We ran B3PW91 on Cu₄La₃SbO₄S₂Se₂ (I4mm, tetragonal) (remark: doubtful: it includes the strain energy of another functional's geometry) and found that its ΔH_mix relative to Cu₂Sb₂O₂SSe (P4mm) and Cu₂La₂O₂SSe (P4mm) is -28.97 meV per atom.